First-principles data

PBEsol on r²SCAN geometries predicts that substitutional Zr on the Al site at the [001](110) unstable stacking fault in ruthenium aluminide (RuAl) (No. 221) (remark: not checked against measurements; the reference site may not be converged; the straight path's top, though a path that relaxes sideways is lower) has a ΔE$_{seg}$ (site adjacent to the fault plane, nearest position, negative = segregation favored) of 0.165 eV and an E$_{seg}$ at the most stable site near the fault, negative for binding of -0.008 eV.

PBEsol on r²SCAN geometries gives Mo on Ag's site at the top of the slip by 1/6[11-2] on (111) in Ag (Fm-3m) (remark: not checked against measurements; this method finds another magnetic state) a ΔE$_{seg}$ (site adjacent to the fault plane, nearest position, negative = segregation favored) of 0.070 eV and an E$_{seg}$ at the most stable site near the fault, negative for binding of 0.007 eV.

RPBE on r²SCAN geometries gives Sc substituting for Al at the (111) superlattice intrinsic stacking fault (SISF) in scandium trialuminide (Al$_3$Sc) (No. 221) (R = 1/3[$\bar{1}$$\bar{1}$2]) (remark: not checked against measurements) a ΔE$_{seg}$ (site adjacent to the fault plane, nearest position, negative = segregation favored) of -0.092 eV and an E$_{seg}$ at the most stable site near the fault, negative for binding of -0.148 eV.

RPBE on r²SCAN geometries predicts that Rh_Au at the unstable stacking fault along the 1/6[11$\bar{2}$] slip path on (111) in gold (Au) (No. 225) (remark: not checked against measurements) has a ΔE$_{seg}$ (site adjacent to the fault plane, nearest position, negative = segregation favored) of 0.105 eV and an E$_{seg}$ at the most stable site near the fault, negative for binding of 0.007 eV.

PBEsol on r²SCAN geometries gives Li interstitial at the (111) CTB in indium(III) arsenide (InAs) (No. 216) (rotational twin, charge state +1) (remark: not checked against measurements) a minimum segregation energy over sites in the planar fault, for the side of the polar fault on which the defect has the lower energy, negative if bound to the fault of 0.000 eV and a dopant segregation energy at the most favorable site near the fault, taken from the side of the polar fault with the lower dopant energy, negative values meaning segregation is favored of -0.006 eV.

PBEsol on r²SCAN geometries predicts that Ta on Ni's site at the antiphase boundary on (112) in NiAl (Pm-3m) (with a shift of 1/2[11-1]) (remark: not checked against measurements; may be too low, as whole planes slid) has a ΔE$_{seg}$ (site adjacent to the fault plane, nearest position, negative = segregation favored) of -1.327 eV.

PBEsol on r²SCAN geometries gives He interstitial at the (111) CTB in zinc telluride (ZnTe) (No. 216) (rotational twin, charge state 0) (remark: not checked against measurements) a segregation energy at the lowest-energy site in the fault (negative = bound) of -0.100 eV.

r²SCAN (VASP) predicts that arsenic on a silicon site at a coherent twin boundary (CTB) on (111) in silicon (Si) (No. 227) (charge state +1) (remark: not checked against measurements) has a ΔE$_{seg}$ (site adjacent to the fault plane, nearest position, negative = segregation favored) of -0.018 eV.

r²SCAN (VASP) gives oxygen on a phosphorus site at a coherent twin boundary (CTB) on (111) in indium(III) phosphide (InP) (No. 216) (rotational twin, charge state +1) (remark: not checked against measurements; uncertain by about 0.005 eV from the potential step across the fault) a dopant segregation energy at the site closest to the fault plane, taken from the side of the polar fault with the lower dopant energy, negative values meaning segregation is favored of -0.027 eV.

PBEsol on rescaled r²SCAN geometries (VASP) predicts that Al-site Cu at the (111) ISF in aluminum (Al) (No. 225) (remark: not checked against measurements) has a ΔE$_{seg}$ (site adjacent to the fault plane, nearest position, negative = segregation favored) of 0.045 eV and an E$_{seg}$ at the most stable site near the fault, negative for binding of -0.022 eV.

r²SCAN (VASP) predicts that Te on As's site at the antiphase boundary on (110) in GaAs (F-43m) (after sliding sideways from the ideal structure, charge +1) (remark: not checked against measurements) has a ΔE$_{seg}$ (site adjacent to the fault plane, nearest position, negative = segregation favored) of 0.177 eV and an E$_{seg}$ at the most stable site near the fault, negative for binding of 0.002 eV.

r2SCAN predicts that Pt-site Pd at the (111) ISF in platinum (Pt) (No. 225) (remark: not checked against measurements) has a ΔE$_{seg}$ (site adjacent to the fault plane, nearest position, negative = segregation favored) of -0.008 eV and an E$_{seg}$ at the most stable site near the fault, negative for binding of -0.017 eV.